With r2SCAN, we obtain for S on an Al site at the Σ5 (310)[001] symmetric tilt grain boundary of θ-phase CuAl2 (substituting on the most compressed Al site, one solute atom per 0.91 nm²) (remark: not checked against measurements; the solute relaxes over 1 Å off that site) an E_seg relative to a substitutional site in bulk CuAl2 (negative if bound) of 0.26 eV.